Calculated properties

Task: estimate the DFT (PBEsol) result for Ge5SSeTe3 (Cm, No. 8) (+2% biaxial strain in the (001) plane, other dimensions held) (remark: without LO-TO splitting).
Answer: highest zone-center phonon 234 cm⁻¹

Q: What does r2SCAN+SOC give for In6P4SbAs (Cm) (remark: doubtful: the gap is so narrow that the bands may be crossed or inverted)?
A: The calculated band gap is 0.0 eV.

Q: What does r2SCAN+D3(BJ) give for ZnSb$_2$S (R3m, #160)?
A: The electron effective mass is 0.26 electron masses.

Q: What does LDA (VWN) give for CuAuIn (Imma, #74)?
A: The density of states within about 0.2 eV of the Fermi level is 0.269 states/eV per atom.

Q: What does DFT (r2SCAN) give for RuRh$_4$Al$_5$ (P4/mmm, #123) (keeping the RuCo$_4$Al$_5$ lattice)?
A: The mean distance to the nearest neighbour is 2.460 Å and the mean distance from the Rh site to its 14 nearest neighbours is 2.645 Å.

Task: estimate the HSEsol+SOC result for Cu$_2$AlGaSe$_2$Te$_2$ (C2, #5).
Answer: electron effective mass 0.14 electron masses

Q: What does HISS give for Mg2Sc2MoWO8 (C2/m) (remark: not the ground state)?
A: The calculated band gap is 2.9 eV.

Task: estimate the BEEF-vdW result for W3Ir (Pm-3n).
Answer: lowest optical phonon at the zone centre (negative if imaginary) 84.72 cm⁻¹

Q: What does MS2 give for MgSb$_2$ (Pna2$_1$, #33)?
A: The volume is 36 Å³ per atom.

Q: What does DFT (r2SCAN) give for NbVAl (Imma, #74)?
A: The volume is 16 Å³ per atom.

Task: estimate the hybrid DFT (HSE06) result for MnSnAl (P4$_2$/mmc, #131) (remark: doubtful; without LO-TO splitting).
Answer: highest zone-center phonon 294 cm⁻¹

Q: What does vdW-DF-cx give for In$_3$AlN$_3$P (P3m1, #156) (remark: doubtful: it includes the strain energy of another functional's geometry)?
A: The formation energy is -0.3 eV per atom.

Task: estimate the DFT (PBEsol) result for Ru$_2$AuAl$_3$ (P4/mmm, #123).
Answer: lowest optical phonon at the zone centre (negative if imaginary) 77.49 cm⁻¹, resistivity from phonons at 300 K (in the basal plane) 6.112 μΩ cm, resistivity from phonons at 300 K (along c) 8.396 μΩ cm and electrons' mean free path at 300 K 27.17 nm

Q: What does SevenNet-l3i5 (machine-learned potential) give for LaPd$_2$Ag$_3$ (P6/mmm, #191) (remark: without LO-TO splitting)?
A: The highest zone-center phonon is 218 cm⁻¹.

Q: What does hybrid DFT (HSE06) give for HgPbZn$_3$S$_3$Te$_2$ (Cm, #8) (keeping the CdHgZn$_3$S$_3$Te$_2$ lattice)?
A: The calculated band gap is 1.8 eV.

Q: What does HISS+SOC give for niobium digermanide (I4/mmm, #139) (remark: without LO-TO splitting)?
A: The highest zone-center phonon is 225 cm⁻¹.